DFT results

Crystal	Case	Functional	Remark	Result
bare a-HfO2	HfCl4 adsorbed on a full inhibitor layer of (dimethylamino)trimethylsilane (bound by SiMe3(NMe2) → SiC3H9* + C2H6N*; 0.8 per nm²), lateral cell area 1.19 nm², under 10 Pa of gas	transition-state theory on r²SCAN+rVV10	not checked against measurements; one patch of a glass that a learned potential made; with estimated vibrations	log10 θ_mol,eq (fractional, non-reactive) at 250 °C 0.0
the gas-phase dissociative ionization e⁻ + SiCl3Br → SiCl3 + Br⁺ + 2 e⁻	-	ωB97M-V//ωB97X-D3(BJ)	not checked against measurements	thermochemical threshold at 0 K 15.62 eV
gaseous Co(CO)3(NO)	name: tricarbonyl(nitrosyl)cobalt	ωB97M-V without VV10//ωB97X-D3(BJ)	spin-contaminated	permanent electric dipole moment 1.07 D
glassy InGaZnO4	Ga atom (bonded to 4 O; 3.20 Å from the defect) at an O vacancy holding one H (charge -1; as H on metal; the missing O was bonded to 2 In and 1 Ga; nearest metals In at 1.9 Å, In at 2.5 Å, Ga at 3.1 Å, Ga at 3.7 Å and Ga at 3.8 Å)	r²SCAN	such values missed their lab check; a learned potential made the glass; it may ionize in a larger cell; metals trap two of the electrons, and in HSE06 such forms are almost never as stable as charge +1	NQCC C_Q for Ga-71 -12.7 MHz; EFG asymmetry parameter η 0.45
amorphous In-Ga-Zn oxide (In:Ga:Zn = 3:1:2)	O atom (neighbours Zn at 1.95 Å (which has 4 O), Zn at 2.07 Å (4 O), In at 2.18 Å (5 O), In at 2.22 Å (5 O)), defect-free, quenched sample 6	HSE06 ΔSCF on r²SCAN geometries	not checked against measurements; a learned potential made the glass	O 1s chemical shift in binding energy, referenced to the average of all O sites in the defect-free film 0.25 eV
hydrogen-passivated (2×1) reconstruction of the germanium (001) surface, outside the reaction site	reaction C2H2(g) → C2H2* (addition to dangling bonds; one C atom bonds to each site) at the two atoms of one dimer (bare Ge and bare Ge), surface cell area 2.56 nm²	r²SCAN+rVV10	this method missed its lab check on barriers	forward reaction barrier from the adsorbed state 0.18 eV; saddle-point energy relative to the separated reactants -0.31 eV; reverse activation energy 1.85 eV
entrance-channel complex of the gas-phase MoOF4 + SiH3 → MoOF3 + SiH3F abstraction	multiplicity = 2	PW6B95-D3(BJ)//ωB97X-D3(BJ)	not checked against measurements	H − H(separated reactants) at 298 K -19.9 kJ mol⁻¹
gas-phase RhF5 fragmenting into RhF4 and atomic fluorine	-	B2GP-PLYP-D3(BJ)//ωB97X-D3(BJ)	not checked against measurements	BDE(0 K) 1.49 eV
the reaction Ti(NH2)Cl* → TiCl* + NH2* on N/Ti-terminated TiN(100)	-	harmonic transition-state theory on rev-vdW-DF2	this method missed its lab check on barriers	lg(k_fwd/s⁻¹) at 200 °C -9.1; lg(k_fwd/s⁻¹) at 300 °C -5.3; lg(k_fwd/s⁻¹) at 400 °C -2.6; log10(k_rev/s⁻¹) at 300 °C, per site at unit coverages 10.8
short-circuited Mo(110)/Pca2_1-Hf0.5Zr0.5O2(001)/Mo(110) heterostructure	8-cation-plane ordered alloy film, Mo (bcc) strained to match, abrupt contacts, up-polarized single-domain state, P vs. cubic fluorite, top contact with 1/2 added H per terminal cation	LDA on r²SCAN+rVV10 geometries	not checked against measurements	top-contact Schottky barrier for electrons minus that of the stoichiometric contact 0.39 eV
the reaction TiBr4(g) + 3/2 SiH4(g) → TiSi(s) + 1/2 SiBr2(g) + 3/2 H2(g) + 3 HBr(g)	-	RPBE//rev-vdW-DF2	this method missed its lab check, putting depositions too far uphill	electronic energy of reaction 3.20 eV; Gibbs reaction energy at 200 °C, all gases at 1 bar each 1.63 eV; Gibbs reaction energy at 300 °C, all gases at 1 bar each 1.33 eV; Gibbs reaction energy at 400 °C, all gases at 1 bar each 1.03 eV
methylated amorphous SiO2 (a model of SiOCH), with 2.8 Si-CH3 and 1.4 OH per nm², carrying the product of O-H* + Ru(cymene)(chd) → O-Ru(cymene)(chd·H)*	H2 adsorbed, 1.45 nm² cell	r²SCAN+rVV10	one patch of a glass that a learned potential made; the slab may have a lower form	minimum distance between hydrogen atoms of the molecule and surface hydrogen atoms 2.38 Å; net QTAIM (Bader) charge of the adsorbed species 0.00 e
fcc Al	migration of the In_Al–V_Al pair, path: the lowest for long-range travel	PBEsol	this method missed its lab check	migration volume ΔVm = ∂Em/∂P 3.7 Å3; dE_m/dε for in-plane biaxial strain, (111) plane (ε > 0 in tension, min. over orientations) -27 meV/%; rate of change of the diffusion barrier with equibiaxial tensile strain in the (111) plane, highest value over orientations -16 meV/%; lower limit over orientations of the slope of hopping barrier versus tensile strain, uniaxial loading along [100] -46 meV/%; largest (most positive) strain coefficient of the migration energy among orientations, under uniaxial tension along [100] 22 meV/%
polar orthorhombic (Pca21) Hf0.5Zr0.5O2 with La on 6.25% of the cation sites and compensating vacancies on 1.56% of the O sites	(001) film at -1% biaxial strain, one quasi-random Hf15Zr15La2O63 cell, single domain, axis 1 the long one and 3 along the polarization as counted from fluorite	PBEsol	not checked against measurements	C11 376 GPa; C22 356 GPa; C33 368 GPa; C23 130 GPa; C13 125 GPa; C12 158 GPa
wz-CoO(0001) with 5.7 bridging OH nm⁻², as a model of the native oxide on cobalt	reaction [C4H9S]* + HfCl4 → Cl* + [C4H9S]HfCl3 at a full inhibitor layer of butanethiol (bound by BuSH + OH* → C4H9S* + H2O; 5.7 per nm²), lateral cell area 1.40 nm², under 10 Pa of gas	transition-state theory on r²SCAN+rVV10	not checked against measurements; from a constrained structure, not a true saddle; the final products' energy is unknown; with estimated vibrations	lg(r_net / s⁻¹) per site, competing pathways excluded, T = 150 °C -31.9; lg(r_net / s⁻¹) per site, competing pathways excluded, T = 250 °C -26.0; lg(r_net / s⁻¹) per site, competing pathways excluded, T = 350 °C -22.0
isolated neutral Mg–Mg atom pair	state: lowest found, energy reference: free atoms	scalar-relativistic MP2	not checked against measurements	interaction energy ΔE_int at 2.4 Å 1.168 eV; interaction energy ΔE_int at 2.6 Å 0.641 eV; interaction energy ΔE_int at 2.8 Å 0.331 eV; interaction energy ΔE_int at 3 Å 0.153 eV; interaction energy ΔE_int at 3.25 Å 0.038 eV